Computed values

[r2SCAN on r2SCAN+rVV10 geometries] bare W(110), surface W atom (bonded to H and 10 W, and to C and Al of the adsorbate; 0.1 Å above the adsorbate-free surface's top heavy atom) beside reacted AlMe3 (split into CH3Al (on W) and 2 × CH3 (on W)), coverage 0.88 per nm² (remark: other products may be lower): initial-state Bader charge of W (no core hole) = 0.13 e, W Bader charge (core-hole state, incl. hole charge) = -0.47 e
[PBE0-D3(BJ)//ωB97X-D3(BJ)] post-reaction complex of the silylation InCl3 + SiH4 → In(SiH3)Cl2 + HCl in the gas phase, singlet state (remark: not checked against measurements): relative enthalpy at 298 K (vs. separated reactants) = 16.2 kJ mol⁻¹
[PBEsol on rescaled r2SCAN geometries] RuAl (Pm-3m), free-standing 0.78 nm thick (111) film, 9 atomic layers, both faces Al-terminated, with 6.5 F atoms/nm² adsorbed in an ordered layer on the top face, 300 K, current along [1-21] (remark: not checked against measurements): ballistic electrical conductance per unit transverse length = 6.08 G₀/nm, ballistic conductance normalised to cross-sectional area = 0.609 ×10¹⁵ S/m², area-normalized ballistic conductance relative to bulk = 0.443, conductivity relative to bulk at the same constant relaxation time = 0.255, ballistic conductance normalised by that of the bare film for the same transport direction = 1.14
[transition-state theory with Eckart tunneling on CCSD(T)//ωB97X-D3(BJ)] gas-phase ligand exchange between B(CH3)3 and SiH2Cl2 to form BCl(CH3)2 and SiH2ClCH3 (remark: not checked against measurements): log10 rate constant (cm3 molecule-1 s-1, 100 °C, high-P limit) = -40.4, log10 rate constant (cm3 molecule-1 s-1, 200 °C, high-P limit) = -35.0, log10 rate constant (cm3 molecule-1 s-1, 300 °C, high-P limit) = -31.5, log10 rate constant (cm3 molecule-1 s-1, 400 °C, high-P limit) = -29.0
[optB88-vdW//rev-vdW-DF2] decomposition of chemisorbed or physisorbed CH2CC to surface-bound CHCC and H on Al/Ir-terminated IrAl(110) (remark: the same calculation in rev-vdW-DF2 missed its lab check): Ea from the adsorbed reactant = 1.24 eV
[PBEsol] Al4Ca (I4/mmm), random distribution of Al on the Ca sublattice, 6.0 defects per 100 lattice sites, i.e. 30% of the Ca sublattice (remark: the lattice partly rebuilt itself on relaxing; a cell changed shape, which a film might not allow): r.m.s. atomic displacement √⟨u²⟩ relative to the lattice sites = 0.54 Å, largest principal strain against the perfect crystal at equal volume (in any cell, uncertain by up to 2 points) = 6.4 %
[r²SCAN] an extra K atom in amorphous SrTiO3, charge +1, mean over cells (remark: a learned potential made the glass): Bader charge on the potassium (K) atom before migration = 0.82 e, total magnetization at the starting point of the migration path = 0 μB, closest-atom distance from K at the starting site for migration = 2.55 Å, lattice strain energy of the amorphous network before the migration jump = 0.74 eV
[r²SCAN] F_i defect in amorphous In-Ga-Zn oxide, cation ratio In:Ga:Zn = 5:1:3, site occupied as fluoride at defect charge -1, F bound 1.99 Å from Ga and 2.21 Å from In, electron chemical potential at the CBM, ½F2 reference state (remark: a learned potential made the glass; not checked against measurements; one site in one model): defect formation energy, q = -1 = -2.81 eV